Computed values

α-Ta2C (space group P-3m1), +3% uniaxial strain along [0001] by PBEsol → uniaxial stress, positive in tension 12.58 GPa